r²SCAN predicts that the (103) facet of Fe3Ir8 (C2/m, #12) has a WF of 4.69 eV.

r²SCAN predicts that the (113) facet of CrFe4 (Fmmm, #69) has a WF of 4.45 eV.